Calculated properties

Task: estimate the r2SCAN+rVV10 result for Tl2SiSe3 in P-1.
Answer: magnetic moment 0.00 μB/atom

Task: estimate the DFT-r2SCAN result for Heusler Ni2VAl.
Answer: magnetic moment 0.00 μB/atom

Task: estimate the DFT-PBEsol result for SrMg9Al3 in C2/m.
Answer: magnetic moment 0.00 μB/atom

Q: What does r2SCAN0 give for rhombohedral perovskite BiAlO3?
A: The magnetic moment is 0.00 μB/atom.